junction with 4 monolayers of bcc W(110) between two fcc Rh(111) electrodes, stack listed bottom to top, 6:5:6 surface unit cells, maximum strain 2.6%, twist between close-packed rows of successive crystals 19° then 19°, leads twinned by r2SCAN (remark: an idealized interface) -> interlayer spacing (between the lower Rh and the W) 2.24 Å, shortest Rh-W distance (between the lower Rh and the W) 2.44 Å
[Ag(C2H3N3)(H2O)2]+ in aqueous media, distorted T-shaped, singlet, ligand bound by 1 ring N, protonated at ring N; ligand, in any protonation state: 1,2,4-triazole by ωB97M-V/SMD//B3LYP-D4 with no outer waters -> Wiberg bond order from Ag to the ligand's ring N 0.27, lowest Wiberg bond order from Ag to water 0.06, highest Wiberg bond order from Ag to water 0.15
the gas-phase reaction MoOF → MoO + F by rev-vdW-DF2//PBE0-D3(BJ) -> reaction enthalpy at 298 K 619.4 kJ/mol
diamond-cubic Ge, O(i)-O(i), at the measured lattice, charge 0, atom: O with 2 Ge at 1.79 to 1.82 Å, part of the defect by r2SCAN -> Bader charge of O (ground state) -1.21 e
an O vacancy with added 2 F near the interface of SiO2 on the polar faces of 4H-SiC, 0.9 Å into the amorphous SiO2 from interface 1, the Si face, (0001), of 4H-SiC against SiO2 by r2SCAN (remark: one site in one model; not checked against measurements) -> binding energy (positive if bound) relative to 2 free F atoms (charge 0 before and after) 9.60 eV, binding energy (positive if bound) relative to 2 free F atoms (Fermi level at the VBM of 4H-SiC) 9.60 eV, binding energy (positive if bound) relative to 2 free F atoms (Fermi level at mid-gap of 4H-SiC) 9.60 eV, binding energy (positive if bound) relative to 2 free F atoms (Fermi level at the CBM of 4H-SiC) 9.60 eV
Cl/Ru(0001) with 15.9 Cl atoms nm⁻² adsorbed on the originally clean surface, reaction Cl(g) → Cl(surface), 0.76 nm² surface cell by rev-vdW-DF2//r²SCAN+rVV10 (remark: r2SCAN+rVV10 missed its lab check; a rebuilt layer, which a real surface needn't reach) -> mean reaction energy (from zero up to this coverage) -2.82 eV
the gas-phase dissociation WH2F2 → WHF2 + H by r²SCAN-D4//ωB97X-D3(BJ) (remark: not checked against measurements; a ground state's spin is unsure) -> bond dissociation energy at 0 K 3.00 eV
Nb replacing Ti at the 180° (100) DW in tetragonal-phase PbTiO3, a and b fixed to the SrTiO3 lattice, q = +1, defect site (0.5, 0.5, 0.5) in the paraelectric reference cell, 145 Å² of wall per defect, wall kept planar as it moves by LDA on r²SCAN+rVV10 geometries (remark: not checked against measurements; may not be converged with the cell's length) -> barrier for the same area of wall without the defect 0.849 eV
RhCp(CO) adsorbed on Si-terminated MnP-type RhSi(011) (axes b < a < c) by r²SCAN+rVV10//rev-vdW-DF2 (remark: the same calculation in rev-vdW-DF2 missed its lab check) -> formation energy (against Rh(s), CH4(g), H2O(g) and H2(g)) 6.79 eV
reaction CF3OCHF2(g) + e⁻ → CHF2O(g) + CF3⁻(g), parent molecule: difluoromethyl trifluoromethyl ether by r²SCAN-D4//ωB97X-D3(BJ) (remark: not checked against measurements) -> thermochemical threshold energy at 0 K 2.60 eV
gas-phase dissociative ionization e⁻ + SnCl2(NEt2) → SnCl2⁺ + NEt2 + 2 e⁻ by PBE0-D3(BJ)//ωB97X-D3(BJ) (remark: not checked against measurements) -> thermochemical threshold energy at 0 K 10.91 eV
dissociation step *CH3OH → *CH3 + *OH on Cl/Rh(111) with 6.0 Cl atoms per nm² already on the surface, surface cell area 1.01 nm² by optB88-vdW//rev-vdW-DF2 (remark: not checked against measurements) -> reaction energy (each species adsorbed separately) 0.29 eV
clean silicon (100) surface with buckled Si-Si dimers and p(2×2) periodicity, etch step COF2(g) → COF (on 2 Si) + F (on 1 Si) (COF2 breaking its C-F bond), 1.18 nm² surface cell by r²SCAN+rVV10 (remark: not checked against measurements) -> adsorption energy before reaction (negative if bound) -1.61 eV, reaction energy (from the separated reactants to the product) -3.12 eV
amorphous Si3N4 surface with 4.3 NH2 nm⁻² and 4.3 NH nm⁻², reaction N-H* + Ru(C6H6)(chd) → N-Ru(C6H6)(chd·H)* (Ru(C6H6)(chd) = (benzene)(1,3-cyclohexadiene)ruthenium) at a full inhibitor layer of acetylacetone (enol) (bound by Hacac + NH2* → C5H7O2* + NH3; 3.4 per nm²), less one molecule per cell,, 1.16 nm² supercell by r²SCAN+rVV10 (remark: a spectator ligand has slipped on or left its metal; an unconfirmed saddle; one patch of a glass that a learned potential made; the slab has a lower form) -> Bader charge of the reacting N atom at the transition state -1.56 e, Bader charge of the reacting H atom at the transition state 0.11 e, Bader charge of the reacting Ru atom at the transition state 0.60 e, Bader charge of the reacting C atom at the transition state -0.09 e
low-density amorphous structure of InGaZnO4 at 5.24 grams per cubic centimetre, O atom (bonded to 3 In and 1 Zn; 1.90 Å from the defect) at interstitial H (charge -1; as a hydroxyl; nearest metals Zn at 2.5 Å, In at 2.5 Å, In at 2.6 Å, Zn at 2.6 Å and In at 3.6 Å) by HSE06 on r²SCAN geometries (remark: such values missed their lab check; a learned potential made the glass; metals trap two of the electrons, and in HSE06 such forms are almost never as stable as charge +1; includes a lasting rearrangement of the glass) -> quadrupole coupling C_Q of ¹⁷O 1.97 MHz
wurtzite AlN with Ca on 8.33% of the cation sites and Si on 8.33% of the cation sites, stress-free, one quasi-random Al40Ca4Si4N48 cell, uniform polarization reversal through the layered hexagonal structure by LDA (remark: the same calculation in r2SCAN+rVV10 missed its lab check; real films switch at far lower fields) -> intrinsic coercive field from the path's steepest slope (forward) 28.7 MV/cm, intrinsic coercive field from the path's steepest slope (backward) 29.0 MV/cm
the second transition state in the aqueous cleavage of the Si-N bond of Si(NH2)-NH at a corner of the cage Si4(NH)6, whose other corners bear H (a cluster model of silicon nitride) by OH⁻, 3 further explicit waters, etchant at 1 mol/L, associative path; at this point: Si-N breaks and H transfer by ωB97M-V/SMD//B3LYP-D4 -> Si-N Wiberg bond order (bond to the leaving group) 0.45, intrinsic atomic orbital charge on the central Si 1.67 e, intrinsic atomic orbital charge on the leaving N -1.07 e
tetragonal (P42/nmc) phase of Hf0.5Zr0.5O2 doped with Al on 6.25% of cation sites, with 1.56% of the O sites vacant for charge compensation, in-plane lattice fixed to the polar phase's (111) plane at 0% biaxial strain, most stable orientation of this phase, one Hf15Zr15Al2O63 special quasirandom structure by LDA (remark: the same calculation in r2SCAN+rVV10 missed its lab check; the tetragonal cell is distorted, and is tetragonal only on average) -> energy relative to the polar Pca21 film 10.2 meV per formula unit
the gas-phase reaction TiCl3I → TiCl2I + Cl by a collision-limit estimate on ωB97M-V//PBE0-D3(BJ) (remark: not checked against measurements; unsure, as CCSD(T) disagrees) -> log10 of an upper bound on the high-pressure rate constant in s⁻¹ (200 °C) -21.3, log10 of an upper bound on the high-pressure rate constant in s⁻¹ (300 °C) -14.6, log10 of an upper bound on the high-pressure rate constant in s⁻¹ (400 °C) -9.9
gas-phase dissociative ionization e⁻ + BuPO3H2 → nBu⁺ (rearranged) + PO(OH)2 + 2 e⁻, parent molecule: butylphosphonic acid by CCSD(T)//ωB97X-D3(BJ) (remark: not checked against measurements) -> thermochemical threshold energy at 0 K 11.09 eV
gas-phase reaction TiI4 → TiI3 + I by ωB97M(2)//PBE0-D3(BJ) -> bond dissociation enthalpy at 298 K 263.1 kJ/mol
shorted PbZr0.5Ti0.5O3-based FeCAP (P4mm phase, (001) orientation) with Pt(001) electrodes, 17 cation planes thick, ending in PbO, ordered alloy, fcc Pt strained to fit the film, abrupt single-domain model by TASK on r²SCAN+rVV10 geometries (remark: the same calculation in r2SCAN+rVV10 missed its lab check; includes any change in the interface's bonding) -> change in the electron barrier on polarization switching (pointing away from the electrode minus toward it) 0.55 eV
Mo (Im-3m, no. 229), chlorine diffusing interstitially by r²SCAN+rVV10 on rescaled r²SCAN geometries (remark: not checked against measurements) -> migration barrier for diffusion in three dimensions (without zero-point energy) 0.14 eV, migration barrier for diffusion in three dimensions (with zero-point energy from r2SCAN) 0.12 eV
reaction 6 Al(C2H5)3(g) + 1/2 [ScI3]2(g) → Al3Sc(s) + 3 Al(C2H5)2I(g) + 12 C2H4(g) + 6 H2(g) by ωB97M(2) with measured sublimation enthalpies and rev-vdW-DF2's formation energy of the solid (remark: the same calculation in ωB97M-V missed its lab check) -> reaction enthalpy at 298 K 9.60 eV
CHCO adsorbed on the Ir (111) facet by rev-vdW-DF2 (remark: this method missed its lab check) -> formation energy (against CH4(g), H2O(g) and H2(g)) 2.29 eV
O vacancy near the interface in HfO2/SiO2/Si(001), bottom Si(001)/a-SiO2 interface #4, 2.2 Å into the a-SiO2, site bonded to 2 Si by TASK (remark: one site in one model; one charge is only metastable; the same calculation in HSE06 missed its lab check) -> transition level above valence band of Si (+1/0) -0.71 eV
bond-breaking step that turns adsorbed Ti(NH)Cl3 into adsorbed Ti(NH)Cl2 plus chlorine adatom on N/Ti-terminated TiN(100) by RPBE//rev-vdW-DF2 -> activation barrier from the adsorbed reactant 0.77 eV
amorphous Ga-Zn oxide (Ga:Zn = 1:5), O atom (bonded to 1 Ga and 3 Zn; 3.82 Å from the defect) at interstitial H (charge +1; as a hydroxyl; nearest metals Zn at 2.3 Å, Zn at 2.4 Å, Zn at 2.5 Å, Zn at 2.7 Å and Zn at 3.0 Å) by HSE06 on r²SCAN geometries (remark: such values missed their lab check; a learned potential made the glass) -> quadrupole coupling C_Q of ¹⁷O 3.51 MHz
4H-SiC, erbium incorporated on the carbon sublattice, 4H, C(k) site, charge state +2, 1 unpaired electron, off-center Er, free-carrier scattering neglected, defect concentration 1×10²⁰ cm⁻³, directionally averaged by PBEsol (partly with r²SCAN force constants) + T-matrix and Boltzmann transport (remark: the same calculation in r2SCAN missed its lab check on dopants that give free carriers; leaves out scattering by the defect's spin or reorientation; from a small supercell, whose images affect the defect strongly) -> lattice thermal conductivity at 300 K (with only the defect's mass change) 130 W/(m K)
C-type Y2O3, Nb(Y), Wyckoff 8a site, 6-fold coordinated by O, mean neighbour distance 2.28 Å by r2SCAN (remark: this charge state isn't settled; may be far off, from a poor partition) -> Bader charge of the Nb atom (defect charge -2) 1.54 e
BaHg (Pm-3m, no. 221), r2SCAN-relaxed structure by PBEsol -> mean Fermi velocity 7.12 ×10⁵ m/s
interstitial S inside the layer in free-standing monolayer MoS2 (2H) under 2% biaxial tension by r²SCAN+rVV10 (remark: the same atoms are lower as another defect; such values missed their lab check) -> transition level above valence band (+2/+1) -0.48 eV, transition level below conduction band (+2/+1) 1.78 eV, transition level relative to the vacuum level (+2/+1) -6.50 eV, transition level above valence band (+1/0) 0.18 eV, transition level below conduction band (+1/0) 1.12 eV, transition level relative to the vacuum level (+1/0) -5.84 eV